{"compound": "Ba2LiAuAs2", "space_group": "P-6m2", "method": "PET-OMat-S (machine-learned potential)", "lowest optical phonon frequency at Γ (imaginary shown as negative) [cm-1]": 61.65}